Simulation summary

## grain-boundary Cu in fcc Ir, S11 (113)[11̄0] symmetric tilt boundary, Ir-site substitution, d = 2.3 Å from the GB plane, GB area per solute 0.86 nm²
r2SCAN results
remark: this method missed its lab check
segregation energy relative to a substitutional site in bulk Ir (negative = favorable segregation): 0.02 eV